First-principles data

1. α-cristobalite SiO2(101) surface with 4.9 single silanol groups per nm², band of the O-H stretch of OH bonded to Hf (the higher in wavenumber of 2 such; one mode per cell) at the reacting site after the step Hf-O-H* + SiH3(NiPr2) → Hf-O-SiH3* + HNiPr2 (earlier: HfCl4 binds at O-H and loses Cl as HCl, then H2O replaces the grafted group's Cl with OH, releasing HCl (three times)), simulation cell of 1.6 nm²: PBEsol (remark: such values missed their lab check in r2SCAN+rVV10; the product may have lower forms) harmonic wavenumber 3753 cm-1
2. appearance of Cl⁺ from gaseous RuCl2Br2 under electron impact (co-products: RuClBr2 + 2 e⁻): r²SCAN-D4//ωB97X-D3(BJ) (remark: not checked against measurements) thermochemical threshold energy at 0 K 15.68 eV
3. surface reaction cyclo[CH2CH2CH2CHCH](ads) → cyclo[CH2CH2CHCHCH](ads) + H(ads) on Mo(321): harmonic transition-state theory on r²SCAN+rVV10//rev-vdW-DF2 (remark: the same calculation in rev-vdW-DF2 missed its lab check on barriers) log10 of the forward rate constant in s⁻¹ (200 °C) 11.8, log10 of the forward rate constant in s⁻¹ (300 °C) 11.9, log10 of the forward rate constant in s⁻¹ (400 °C) 11.9, log10 of the backward rate constant in s⁻¹ (300 °C, per site at unit coverages) 4.7, log10 of the reaction probability per collision from the gas (300 °C) 0.0
4. complex-formation equilibrium Fe(C2O4)(H2O)4⁺ + C2O4²⁻ = Fe(C2O4)2(H2O)2⁻ + 2 H2O in aqueous medium, ligand, in any protonation state: oxalate: ωB97M-V/SMD//B3LYP-D4 with 12 explicit outer waters (remark: this method missed its lab check; the method's mean absolute error on like measurements is 1.8 log units) log10 of the binding constant at 25 °C 9.1, standard Gibbs energy of reaction at 25 °C -51.9 kJ/mol
5. gas-phase dissociative ionization e⁻ + SnCl4(SMe2) → SnCl4⁺ + Me2S + 2 e⁻: ωB97M-V//ωB97X-D3(BJ) (remark: not checked against measurements) thermochemical threshold energy at 0 K 11.75 eV
6. pristine (100) surface of TiN, reaction C5H4N* + H2O → pyridine + OH* at a full inhibitor layer of pyridine (bound by pyridine → C5H4N* + ½ H2; 4.5 per nm²), supercell area of 1.78 nm²: rev-vdW-DF2//r²SCAN+rVV10 (remark: r2SCAN+rVV10 missed its lab check on layers' densities and losses) activation barrier (from the adsorbed state) 0.25 eV, transition-state energy (relative to the separated reactants) -0.59 eV, reaction energy (from the separated reactants to the adsorbed products) -1.62 eV, reaction energy (from the separated reactants to the separated products) -0.56 eV, desorption energy of the gaseous product 1.06 eV
7. gas-phase reaction cyclo[CH2CHCHCH2CHCHCHCH] → cyclo[CH2CHCHCHCHCHCHCH] + H: rev-vdW-DF2//PBE0-D3(BJ) reaction enthalpy at 298 K 290.3 kJ/mol
8. gas-phase abstraction Ru(dmpd)2 + CH3 → Ru(CH3C(CH2)CHC(CH2)CH2)(dmpd) + CH4, dmpd: 2,4-dimethylpentadienyl: ωB97M-V//ωB97X-D3(BJ) (remark: this method missed its lab check on activation energies) activation enthalpy at 298 K (from separated reactants, doublet path) 42.8 kJ/mol
9. gas-phase dissociation In(vinyl)3 → In(vinyl)2 + C2H3: CCSD(T)//ωB97X-D3(BJ) (remark: not checked against measurements) bond dissociation energy at 0 K 3.14 eV
10. dissociation of adsorbed Ta(NH3)F to adsorbed TaF and NH3 on N-terminated ε-TaN(10-11): harmonic transition-state theory on rev-vdW-DF2 (remark: this method missed its lab check on barriers; the barrier may be too low, as DFT didn't follow the whole path; the saddle is mainly another motion than the bond's breaking) log10 of the forward rate constant in s⁻¹ (200 °C) 9.4, log10 of the forward rate constant in s⁻¹ (300 °C) 10.0, log10 of the forward rate constant in s⁻¹ (400 °C) 10.4, log10 of the backward rate constant in s⁻¹ (300 °C, per site at unit coverages) 6.2
11. H-terminated Si(001)-(2×1) under +1.5% in-plane strain, neutral Ge atom on Si's site, surface supercell of 2.44 nm²: r²SCAN+rVV10 (remark: this method missed its lab check) segregation energy from the ninth atomic layer to the top atomic layer (negative if favourable) 0.10 eV, segregation energy from the ninth atomic layer to the second atomic layer (negative if favourable) -0.02 eV, segregation energy from the ninth atomic layer to the third atomic layer (between the dimer rows) (negative if favourable) -0.04 eV, segregation energy from the ninth atomic layer to the third atomic layer (under a dimer row) (negative if favourable) 0.03 eV, segregation energy from the ninth atomic layer to the fourth atomic layer (between the dimer rows) (negative if favourable) -0.04 eV, segregation energy from the ninth atomic layer to the fourth atomic layer (under a dimer row) (negative if favourable) 0.04 eV
12. polar orthorhombic (Pca21) HfO2 with uncompensated vacancies on 3.12% of the O sites, (111) film at +2% biaxial strain, Hf32O62 cell: r²SCAN (remark: not checked against measurements) lattice constant a 5.293 Å, lattice constant b 5.072 Å, lattice constant c 5.074 Å
13. ordered Hf0.5Zr0.5O2 (Pc), substitutional copper on the hafnium site, polar orthorhombic phase, Hf and Zr in alternate (001) planes, charge +1, spin 2, about C1 symmetry, nucleus: O with 1 Cu at 1.94 Å and 2 Zr at 2.04 to 2.16 Å, 1.94 Å from the atom with the most spin: HSE06 (remark: this charge is never the stable one; a lower, rearranged state exists) isotropic ¹⁷O hyperfine coupling a -14.7 MHz, axial ¹⁷O hyperfine coupling b (A∥ = a + 2b) -10.6 MHz, quadrupole coupling eQVzz/h of ¹⁷O -6.04 MHz, field-gradient asymmetry η 0.38, net spin on the atom (in its Voronoi cell) 0.257 electrons, net s spin on the atom (in its PAW sphere) 0.009 electrons
14. gas-phase reaction Rh(hfac)(C2H4)2 → Rh(hfac)(C2H4) + C2H4, hfac: hexafluoroacetylacetonato: r²SCAN-D4//PBE0-D3(BJ) (remark: not checked against measurements) bond dissociation enthalpy at 298 K 191.9 kJ/mol
15. the Σ3 (110) twist grain boundary in CsCl-type IrAl: PBEsol (remark: not checked against measurements) work of separation 3.36 J/m²
16. Ge substituting for one Rh atom at a depth of 5.2 Å in Rh(110): rev-vdW-DF2 (remark: this method missed its lab check on pure metals) substitution energy (Ge taken from solid Ge, Rh returned to solid Rh) -0.73 eV
17. amorphous InGaZnO4 (cooled at 270 K/ps), O atom (bonded to 2 In and 1 Zn at 1.95 to 2.13 Å), defect-free, quenched sample 5: HSE06 on r²SCAN geometries (remark: such values missed their lab check; a learned potential made the glass) quadrupole coupling C_Q of ¹⁷O 5.54 MHz
18. non-crystalline In–Ga–Zn oxide with [In]:[Ga]:[Zn] = 3:1:2, O atom (neighbours Zn at 2.02 Å (which has 4 O), Zn at 2.02 Å (4 O), In at 2.08 Å (5 O), In at 2.10 Å (5 O); 2.67 Å from the defect) at an O vacancy (charge +2; the missing O was bonded to 4 In; nearest metals In at 2.0 Å, In at 2.3 Å, In at 2.4 Å, In at 2.4 Å and Ga at 3.3 Å): LAK on r²SCAN geometries (remark: such values missed their lab check; a learned potential made the glass; includes a lasting rearrangement of the glass; the sign means little, as η is near 1) quadrupole coupling C_Q of ¹⁷O -3.14 MHz, field-gradient asymmetry η 0.97
19. gaseous Ru(NH2)3, name: triamidoruthenium: ωB97M-V without VV10//ωB97X-D3(BJ) dipole moment 0.02 D
20. reaction NH3* → NH2* + H* on Ru(0001) precovered with 1.3 chd per nm², 1.59 nm² cell, chd: 1,3-cyclohexadiene: RPBE//rev-vdW-DF2 (remark: the search may have missed a lower arrangement of the layer; any barrier to entering the layer is left out) energy of the transition state relative to the gas-phase reactant 0.86 eV
21. gas-phase reaction Y(hfac)3 + H2O → Y(OH)(hfac)2 + Hhfac, hfac: hexafluoroacetylacetonato: ωB97M(2)//PBE0-D3(BJ) (remark: not checked against measurements) reaction enthalpy at 298 K 108.9 kJ/mol
22. 1.85 at.% Bi-substituted Ge (Fd-3m, impurity density 8.1×10²⁰ cm⁻³), periodic arrangement of neutral dopant atoms, undoped bulk r2SCAN cell dimensions, without spin-orbit coupling, E_CBM evaluated at L: LAK on r²SCAN geometries (remark: not checked against measurements) theoretical band gap of the undoped host 0.754 eV
23. rutile MgF2 (P42/mnm), B on Mg's site: HSE06 (remark: a further charge may be stable; this method missed its lab check) highest stable charge 1 e, lowest stable charge -1 e
24. bare, unpassivated (110) RuAl, C atom (in C2H5S; bonded to 2 H, C and S) of reacted EtSH (split into C2H5S (on Ru) and H (on Ru)), surface concentration Γ = 1.00 nm⁻²: r²SCAN ΔSCF on r²SCAN+rVV10 geometries (remark: not checked against measurements; other products may be lower) core-level C 1s binding-energy shift (relative to C bonded to 2 H, C and S in gaseous EtSH, after adding the adsorbate-free surface's work function) -2.29 eV, initial-state part of the C 1s shift (relative to C bonded to 2 H, C and S in gaseous EtSH, after adding the adsorbate-free surface's work function) 0.58 eV, final-state (screening) part of the C 1s shift (relative to C bonded to 2 H, C and S in gaseous EtSH, after adding the adsorbate-free surface's work function) -2.87 eV